CHCO* on Mo(110) by rev-vdW-DF2 => shortest C-Mo distance (adsorbate C, surface Mo) 2.12 angstrom, shortest O-Mo distance (adsorbate O, surface Mo) 2.19 angstrom, d(C–H) in the adsorbate 1.10 angstrom, C–C bond length in the adsorbate 1.41 angstrom, d(C–O) in the adsorbate 1.29 angstrom
SiPh(OMe)3 adsorbed on bare β-Mo2N(001), coverage 0.69 per nm², intact by vdW-DF2 (remark: the surface is metastable, as it has a lower form) => shortest adsorbate–surface C–Mo distance 2.29 angstrom